When an O vacancy near the interface of amorphous HfO2 on amorphous In2O3 (5.4 Å into the amorphous HfO2 from interface 1) is calculated with HSE (remark: one site in one model; one charge is only metastable; this method missed its lab check), the ε(+1/0) − E_VBM, a-In2O3 is 2.97 eV.
We ran harmonic transition-state theory on RPBE//rev-vdW-DF2 on the Al(CH2CHCH2)(C2H5)2* fragmentation step giving Al(CH2CHCH2)(C2H5)* + C2H5* on a RhAl(110) slab with an Al/Rh mixed termination (remark: a bond is so stretched that an adsorbate may be little more than its pieces) and found that its log₁₀(k_−1/s⁻¹), reverse step, per site with θ = 1 for each reacting adsorbate, T = 300 °C is 8.1.
When gaseous TeO3 (name: tellurium trioxide) is calculated with binary-encounter-Bethe (BEB) theory on Hartree-Fock orbitals with an ωB97M-V threshold (remark: not checked against measurements), the electron-impact ionisation rate coefficient for Maxwellian electrons at kT = 2 eV is 5.3e-17 m³/s, the electron-impact ionisation rate coefficient for Maxwellian electrons at kT = 3 eV is 6.6e-16 m³/s, the electron-impact ionisation rate coefficient for Maxwellian electrons at kT = 5 eV is 5.9e-15 m³/s and the electron-impact ionisation rate coefficient for Maxwellian electrons at kT = 10 eV is 3.9e-14 m³/s.
When an O atom (bonded to 1 In and 2 Ga; 4.00 Å from the defect) at interstitial H (charge +1; as a hydroxyl; nearest metals Ga at 2.4 Å, Zn at 2.5 Å, Ga at 2.7 Å, Ga at 3.4 Å and Zn at 3.5 Å) in amorphous InGaZnO4 with a low mass density of 5.24 g cm⁻³ is calculated with LAK on r2SCAN geometries (remark: such values missed their lab check; a learned potential made the glass), the ¹⁷O quadrupolar coupling constant C_Q is 4.85 MHz.